r2SCAN on HSE06 geometries gives Ge on Al's site next to a vacancy of Al in α-Al2O3 (R-3c) (charge 0, spin 1, about C1 symmetry, nucleus: Al with 6 O at 1.79 to 2.04 Å, 1.94 Å from the atom with the most spin, mean of 2 alike) (remark: the ground state is unsure) a ²⁷Al C_Q of -2.42 MHz and an atomic spin population (Voronoi partitioning) of -0.006 electrons.